Computed values

Calculations on GeV₄Se₈ (Imm2) with DFT (r2SCAN) yield a Bader volume averaged over Ge sites of 17.8 Å^3, a Bader volume averaged over V sites of 10.6 Å^3 and a Bader volume averaged over Se sites of 27.6 Å^3.